Q: What does SOGGA give for CuGe2As3 (Cc) (at 1 GPa)?
A: The cell volume per atom is 21.3 Å3/atom.

Q: What does MACE-MPA-0 (machine-learned potential) give for Sc2LiCu2 (I4/mmm)?
A: The lowest zone-centre optic mode frequency (negative when imaginary) is 95.36 cm⁻¹.

Task: estimate the DFT (PBEsol) result for AgSeO3 (P21/m).
Answer: calculated direct gap Eg,dir 0.669 eV

Task: estimate the r2SCAN+D3(BJ) result for LaZnGeI (R-3m) (+3.6% biaxial strain in the (0001) plane).
Answer: E(ε) − E(0) 21.76 meV per atom and average of the two in-plane principal stresses (tension taken as positive) 3.193 GPa

Task: estimate the MS-PBEl result for Nb2Ti4Ta3 (P-3m1) (remark: doubtful: it includes the strain energy of another functional's geometry).
Answer: ΔEf 0.09 eV/atom

Task: estimate the r2SCAN meta-GGA result for RbCrS2 (C2/c).
Answer: average distance from the S site to its 2 nearest neighbors 2.239 Å

Q: What does r2SCAN+D3(BJ) give for PtZr2S3Se3 (R3) (on the lattice of HfZr2S3Se3)?
A: The calculated direct gap Eg,dir is 1.430 eV.

Q: What does DFT (PBEsol) give for MnBO3 (R-3c)?
A: The cell volume per atom is 8.9 Å3/atom.